When CoPt8 (space group I4/mmm, no. 139) is calculated with PET-OMat-S (machine-learned potential), the shear modulus (Hill average) is 65.62 GPa, the Young's modulus (Hill average) is 179.4 GPa, the elastic constant C11 is 325.4 GPa, the elastic constant C12 is 154.6 GPa, the elastic constant C13 is 197.6 GPa and the elastic constant C33 is 280.1 GPa.